Within r2SCAN+rVV10, SrMg2Br6 (P-31m) is found to have an electron density of states mass of 0.30 m_e, an effective density of conduction states at 300 K of 4.2e+18 per cm³, a distance to the next conduction band of 1.01 eV, a hole mass of 3.1 m_e, a hole density of states mass of 10 m_e and an effective density of valence states at 300 K of 8.4e+20 per cm³. Within r2SCAN, BaVTeO6 (P-31c) is found to have a bulk over shear modulus of 2.38, a longitudinal sound speed of 5.47 km/s, a transverse sound speed of 2.84 km/s, a mean sound speed of 3.17 km/s, a Debye temperature of 384 K and a minimum lattice thermal conductivity of 1.0 W/(m K). Cs6MnTe4 (P63mc) was studied in r2SCAN+rVV10, where its nearest neighbours (Mn–Te) equals 2.80 Å and its nearest neighbours (Cs–Te) equals 3.76 Å. Sc5Ni2Ag (I4/mcm) was studied in r2SCAN, where its nearest neighbours (Ni–Ni) equals 2.65 Å, its nearest neighbours (Sc–Ni) equals 2.66 Å and its nearest neighbours (Sc–Ag) equals 2.99 Å. In8Se (I4/mmm) was studied in r2SCAN, where its resistivity times mean free path along worst axis equals 15.4 ×10⁻¹⁶ Ω m². Mn3P4 (C2/m) was studied in r2SCAN, where its log moment slope with log volume equals 1.94 and its hydrostatic bulk modulus equals 86.9 GPa. Within r2SCAN, NaLiSe (Pnma) is found to have a field gradient Vzz (Na) of 0.39 ×10²¹ V/m², a field gradient's asymmetry (Na) of 0.22, a quadrupole coupling size (Na) of 0.986 MHz, a highest NQR line (Na) of 0.497 MHz, a field gradient Vzz (Li) of 0.015 ×10²¹ V/m² and a field gradient's asymmetry (Li) of 0.23. Cs3Rb3MgF8 (R-3m) was studied in r2SCAN, where its distance to the next valence band equals 0.00 eV. MgFe2PdO6 (R3) was studied in HSE06, where its calculated least direct gap equals 2.76 eV. Within r2SCAN, Pd7Au (Fm-3m) is found to have a log moment slope with log volume of 1.59 and a hydrostatic bulk modulus of 178 GPa. Within r2SCAN, TaW3B4 (Pmm2) is found to have a mean Bader basin volume (Ta) of 11.8 Å³, a mean Bader basin volume (W) of 13.2 Å³ and a mean Bader basin volume (B) of 8.3 Å³. Within r2SCAN+U+rVV10 shifted to the HSE06 gap, Cs3BaMn2Br9 (P-3m1) is found to have a refractive index at long wavelengths of 1.80, an electronic permittivity of 3.25, a refractive index at 589 nm of 1.84, a birefringence at long wavelengths of 0.006, a birefringence at 589 nm of 0.007 and a Abbe number of 30. Within r2SCAN, TaV2Pt (Ama2) is found to have a states at the Fermi level per eV per atom of its element (Ta 5d) of 0.49, a states at the Fermi level per eV per atom of its element (V 3d) of 1.15 and a states at the Fermi level per eV per atom of its element (Pt 5d) of 0.30. Mg3Ga (Pm-3m) was studied in r2SCAN, where its field gradient Vzz (Mg) equals -0.25 ×10²¹ V/m², its field gradient's asymmetry (Mg) equals 0.00, its quadrupole coupling size (Mg) equals 1.21 MHz, its highest NQR line (Mg) equals 0.362 MHz and its field gradient Vzz (Ga) equals 0.00 ×10²¹ V/m². Within r2SCAN, indium (Fm-3m) is found to have a mean Bader charge (In) of 0.00 e. Within r2SCAN, MnRh3 (Pmmn) is found to have a formation energy of -0.20 eV per atom. La2CoGa (Cmcm) was studied in r2SCAN, where its formation energy equals -0.24 eV per atom. Within r2SCAN, Li2YNpO6 (R-3) is found to have a formation energy of -2.87 eV per atom. Within r2SCAN, NbRh4Ga5 (P4/mmm) is found to have a volume of 14.1 Å³ per atom. ErHSe (P-6m2) was studied in r2SCAN (remark: 4f levels left out), where its energy above hull equals 0.0 meV/atom and its density equals 8.56 g/cm³. dysprosium chromate (I4122) was studied in r2SCAN+U, where its electron density of states mass equals 6.0 m_e, its effective density of conduction states at 300 K equals 3.7e+20 per cm³, its distance to the next conduction band of its spin equals 0.23 eV, its distance to the conduction bottom of the other spin equals 0.65 eV, its hole mass equals 5.6 m_e and its hole density of states mass equals 8.3 m_e. Within r2SCAN, LaMn4Sb12 (Im-3) is found to have a nearest neighbours (Mn–Sb) of 2.71 Å and a nearest neighbours (La–Sb) of 3.54 Å. The 193Ir Mössbauer spectrum of Y6IrCl10 (P-1) was studied in r2SCAN+rVV10, where its isomer shift against Ir metal (Ir) equals 3.67 mm/s. Within r2SCAN, Ba2(TeO2)(TeO3) (Pm) is found to have an elastic constant (C44) of 15.0 GPa, an elastic constant (C55) of 14.7 GPa, an elastic constant (C66) of 19.4 GPa, an elastic constant (C15) of 3.4 GPa, an elastic constant (C25) of 0.1 GPa and an elastic constant (C35) of 4.0 GPa.